Simulation summary

Formula, Space group, Case, Functional, Remark, Result
Ru, "P6_3/mmc, hexagonal", "ordered alloy with Ni substituting for 1 of 16 Ru atoms, cell formula Ru15Ni, SG P-6m2, charge 0, tensile axis [0001], other σ_ij = 0", DFT (r2SCAN), "run without spin, though a magnetic state lies lower at the highest stress", bond length d of the most stretched Ru–Ru pair at a tensile strain of 0% 2.630 angstrom; bond length d of the most stretched Ru–Ru pair at a tensile strain of 1% 2.643 angstrom; bond length d of the most stretched Ru–Ru pair at a tensile strain of 2.5% 2.665 angstrom; bond length d of the most stretched Ru–Ru pair at a tensile strain of 5% 2.703 angstrom; bond length d of the most stretched Ru–Ru pair at a tensile strain of 7.5% 2.745 angstrom; bond length d of the most stretched Ru–Ru pair at a tensile strain of 8.8% 2.800 angstrom
ruthenium silicide RuSi, "Pm-3m, cubic", "tensile axis [100], superimposed isotropic tension held at 2 GPa, remaining stresses relaxed, with the hydrostatically expanded crystal as the stress and strain reference", DFT (r2SCAN), past the first instability in r2SCAN, bond length d of the most stretched Ru–Ru pair at a tensile strain of 8.8% 3.176 angstrom; bond length d of the most stretched Ru–Ru pair at a tensile strain of 10% 3.212 angstrom; bond length d of the most stretched Ru–Ru pair at a tensile strain of 10.9% 3.239 angstrom; bond length d of the most stretched Ru–Ru pair at a tensile strain of 12.5% 3.285 angstrom; bond length d of the most stretched Ru–Ru pair at a tensile strain of 15% 3.358 angstrom